Calculated properties

N on O's site near the interface of amorphous SiO2 on amorphous InGaZnO4, 2.5 Å into the amorphous InGaZnO4 from interface 1, at a site bonded to 1 Ga + 1 In + 1 Zn; HISS (remark: one site in one model; a metastable level in HSE06; a nearby site is lower; a lower state of another sort isn't counted; includes a wider rearrangement of the stack; not converged with the cell's size; an unsure charge correction; its depth differs with its charge; the same calculation in HSE06 missed its lab check); transition level above valence band of amorphous InGaZnO4 (+5/+4) 2.33 eV